Computed values

DFT-r2SCAN gives Ni_i at the 30° P-core Shockley partial in cubic InP in F-43m (Burgers vector 1/6⟨112⟩, line along ⟨110⟩, glide plane (111), core structure: glide set, with its core atoms paired along the line, one defect per 16.7 Å of line) (remark: this method missed its lab check in Si; includes the potential of a charged line, which depends on the cell) a dislocation binding energy for a Fermi level 0.49 eV above the valence band maximum, positive if attractive of 0.82 eV and a dislocation binding energy for a Fermi level 0.99 eV above the valence band maximum, positive if attractive of 1.11 eV.
rev-vdW-DF2 gives atomic B on the Si/Ti-terminated Ti5Si3(0001) surface (2.1 B atoms/nm², most stable site) a largest atomic displacement in the host lattice of 0.51 Å and an elastic strain energy stored in the host lattice of 0.48 eV.
rev-vdW-DF2 predicts that a 5-atom Ru cluster on α-cristobalite SiO2(101) at 4.9 Cl nm⁻² (lowest-energy geometry found, no chemical reaction with the support) (remark: the same calculation in r2SCAN+rVV10 missed its lab check; may include a change of the surface itself; rests on an intact structure that is metastable against reacting with the surface; the heaped form may be barely stable, or a saddle) has a cluster binding energy per atom vs. separated adatoms on the surface (positive = bound) of 2.76 eV and a detachment energy of one atom to an isolated adatom of 4.37 eV.
r²SCAN on HSE06 geometries predicts that Au on Hf's site in HfZrO4 in Pc (polar orthorhombic phase, Hf and Zr in alternate (001) planes, charge -2, spin 1/2, about C1 symmetry, nucleus: O with 2 Zr at 2.13 to 2.19 Å, 1 Hf at 2.20 Å and 1 Au at 2.22 Å, 2.22 Å from the atom with the most spin) has a C_Q(¹⁷O) of -2.17 MHz and a N↑ − N↓ in the atom's Voronoi cell of 0.094 electrons.